With DFT (PBE), we obtain for Nb2CN(11-20) (No. 156) (d_slab = 4.9 Å) a near-Fermi-level density of states (DOS, window half-width ≈ 0.2 eV) of 0.347 states/eV per atom. With r2SCAN meta-GGA, we obtain for a slab model of the (110) surface of GaLi2PTe (roughly 10 angstroms thick, using the ordered phase's crystallographic axes, outermost lithium atoms replaced by silver) a near-Fermi-level density of states (DOS, window half-width ≈ 0.2 eV) of 0.271 states/eV per atom. With DFT (PBEsol), we obtain for Ga2NAs (R3m) a near-Fermi-level density of states (DOS, window half-width ≈ 0.2 eV) of 0.131 states/eV per atom. With DFT-LDA, we obtain for fcc nickel(111) (d_slab = 12.2 Å) a near-Fermi-level density of states (DOS, window half-width ≈ 0.2 eV) of 1.888 states/eV per atom, a spin polarization ratio near the Fermi energy of -80.95 % and a maximum atom-resolved spin moment of 0.653 Bohr magnetons. Calculations on the (11-20) surface of HfNbCN (R3m) (4.8 Å film) with DFT (PBEsol) yield a near-Fermi-level density of states (DOS, window half-width ≈ 0.2 eV) of 0.438 states/eV per atom. With r2SCAN+rVV10, we obtain for the (10-10) surface of HfCr2 (P63/mmc) (8.6 Å film) a near-Fermi-level density of states (DOS, window half-width ≈ 0.2 eV) of 1.037 states/eV per atom. Calculations on the (10-10) surface of Pd2Si (P-62m) (22.2 Å film) with r2SCAN meta-GGA yield a near-Fermi-level density of states (DOS, window half-width ≈ 0.2 eV) of 0.197 states/eV per atom. With DFT (PBE), we obtain for the (100) surface of MoPt (Pmma) (11.2 Å film) a near-Fermi-level density of states (DOS, window half-width ≈ 0.2 eV) of 0.969 states/eV per atom. Calculations on a two-dimensional crystal of AlPd5I2 (No. 139) (2-layer) with PBE+D3(BJ) yield a near-Fermi-level density of states (DOS, window half-width ≈ 0.2 eV) of 0.435 states/eV per atom. Calculations on a (10-10) film of ZnO (about 8 Å thick, with Te for the outermost O) with DFT (PBEsol) (remark: doubtful) yield a near-Fermi-level density of states (DOS, window half-width ≈ 0.2 eV) of 0.166 states/eV per atom. Calculations on ZnPtY(110) (No. 107) (d_slab = 9.9 Å) with DFT (PBEsol) yield a near-Fermi-level density of states (DOS, window half-width ≈ 0.2 eV) of 0.454 states/eV per atom. Calculations on a slab model of the (001) surface of AlPt (thickness of about 7 Å, with substitution of the outermost Al by Ge) with r2SCAN meta-GGA yield a near-Fermi-level density of states (DOS, window half-width ≈ 0.2 eV) of 0.345 states/eV per atom. Calculations on the (11-20) surface of AlB2-type ZrB2 (P6/mmm) (9.4 Å film) with DFT (PBE) (remark: doubtful: the k-mesh, or the interpolation on it, may be too coarse) yield a near-Fermi-level density of states (DOS, window half-width ≈ 0.2 eV) of 0.437 states/eV per atom. With DFT (PBE), we obtain for L12 Ir3Zr (No. 221) a near-Fermi-level density of states (DOS, window half-width ≈ 0.2 eV) of 0.710 states/eV per atom and a mean Fermi velocity ⟨v_F⟩ of 4.996 10⁵ m/s. With DFT (PBE), we obtain for the (11-20) surface of anti-CdI2-type Ti2O (P-3m1) (7.4 Å film) a near-Fermi-level density of states (DOS, window half-width ≈ 0.2 eV) of 0.907 states/eV per atom. With PBE+rVV10L, we obtain for face-centered cubic iridium a near-Fermi-level density of states (DOS, window half-width ≈ 0.2 eV) of 0.893 states/eV per atom and a mean Fermi velocity ⟨v_F⟩ of 8.053 10⁵ m/s. Calculations on C54 titanium disilicide(100) (No. 70) (d_slab = 6.0 Å) with WC yield a near-Fermi-level density of states (DOS, window half-width ≈ 0.2 eV) of 0.715 states/eV per atom. With PBE+D3(BJ), we obtain for Sb2STe2 (No. 12) (remark: doubtful) a near-Fermi-level density of states (DOS, window half-width ≈ 0.2 eV) of 0.053 states/eV per atom. With r2SCAN meta-GGA, we obtain for the (110) surface of MnCoAl2 (P4/mmm) (4.0 Å film) a near-Fermi-level density of states (DOS, window half-width ≈ 0.2 eV) of 0.646 states/eV per atom, a spin polarization ratio near the Fermi energy of -39.36 % and a maximum atom-resolved spin moment of 3.575 Bohr magnetons. Calculations on the (110) surface of PbGe (F-43m) (11.4 Å film) with DFT-LDA (remark: doubtful) yield a near-Fermi-level density of states (DOS, window half-width ≈ 0.2 eV) of 0.205 states/eV per atom. Calculations on WNbTaC3(110) (No. 107) (d_slab = 6.6 Å) with DFT (PBE) yield a near-Fermi-level density of states (DOS, window half-width ≈ 0.2 eV) of 0.465 states/eV per atom. With r2SCAN meta-GGA, we obtain for ZnMg2Si2(001) (No. 13) (d_slab = 16.7 Å) a near-Fermi-level density of states (DOS, window half-width ≈ 0.2 eV) of 0.104 states/eV per atom. Calculations on Hf3S4(001) (No. 12) (d_slab = 11.2 Å) with DFT (PBEsol) yield a near-Fermi-level density of states (DOS, window half-width ≈ 0.2 eV) of 0.463 states/eV per atom. With DFT (PBE), we obtain for ordered Hf0.5Ti0.5N(001) (No. 59) (d_slab = 12.5 Å) a near-Fermi-level density of states (DOS, window half-width ≈ 0.2 eV) of 0.525 states/eV per atom.